Calculated properties

Task: estimate the rev-vdW-DF2 result for Ta2Nb2Ru5Co (Cm).
Answer: DOS within ~0.4 eV of E_F 0.648 states/eV per atom

Task: estimate the PBEsol result for Ca2LaAg2Ge2 (R-3m).
Answer: C33 43.92 GPa, C44 36.21 GPa, polycrystalline Poisson's ratio ν (Hill average) 0.206, longitudinal wave speed c_L in a polycrystal 4.039 km s⁻¹, transverse wave speed c_T in a polycrystalline solid 2.458 km s⁻¹ and elastic-constant Debye temperature T_D 281.3 K

Q: What does r²SCAN+D3(BJ) give for NbMoS2Se2 (Cm)?
A: The V/N is 19.7 Å³ per atom.

Q: What does r2SCAN give for Al_Fe (site 2 of 4) in Y3TiFe8 (Cm) (substitution level 1/24) (remark: doubtful)?
A: The DOS within ~0.4 eV of E_F is 0.673 states/eV per atom, the DOS spin polarization near E_F is -49.12 %, the net μ_spin per cell is 39.87 μ_B and the largest single-site spin moment (m_max) is 2.600 μ_B.

Task: estimate the r2SCAN result for a neutral Pd-on-Zr antisite in ZrIr2Pd (P4/mmm) (32-atom cell, from the pure elements).
Answer: ΔE_f 4.44 eV

Q: What does r2SCAN give for S substituting for O (site 3 of 4) in Ba2WO5 (Pnma) (1 in 20)?
A: The ΔE_sub is 3.14 eV.

Task: estimate the HSE06 result for Zr_Sc (5-fold site) in Sc8Ru2Al (Cm) (substitution level 1/24).
Answer: DOS within ~0.4 eV of E_F 0.541 states/eV per atom

Q: What does PBEsol give for neutral Pt_W in W2IrPt (P4/mmm) (36 atoms per supercell)?
A: The DOS within ~0.4 eV of E_F is 0.672 states/eV per atom.

Task: estimate the HSE06 result for the (110) surface of ZrCu2In (Fm-3m) (6.7 Å film).
Answer: calculated electronic band gap 0.00 eV

Q: What does optB88-vdW give for neutral Li_i in Si5C3 (P3m1) (in the silicon-rich limit, using a cell of 32 atoms) (remark: doubtful: it includes the strain energy of another functional's geometry)?
A: The ΔE_f is 0.83 eV.

Task: estimate the PBEsol result for Cd substituting for Pd in Ba2SrPd (Immm) (20% Cd).
Answer: DOS within ~0.4 eV of E_F 0.921 states/eV per atom

Task: estimate the r2SCAN result for Hf2O (Pnnm).
Answer: V/N 15.2 Å³ per atom

Q: What does HSE06 give for a neutral Zr vacancy in a sheet of ZrTe3 (32-atom cell)?
A: The calculated HOMO-LUMO gap is 0.000 eV.

Task: estimate the r2SCAN result for the (10-10) surface of SrCu3Si2 (P63/mmc) (10.4 Å film).
Answer: E_vac − E_F 3.99 eV

Q: What does HSE06 give for neutral Vac_Ir in Mo3Ir2Cu3 (R32) (supercell size: 32 atoms, reference: pure elements) (remark: doubtful: it includes the strain energy of another functional's geometry)?
A: The ΔE_f is 3.46 eV.

Q: What does PBEsol give for neutral Vac_La (site 1 of 2) in Ca3La3Pd4 (C2) (30 atoms per supercell)?
A: The DOS within ~0.4 eV of E_F is 0.659 states/eV per atom.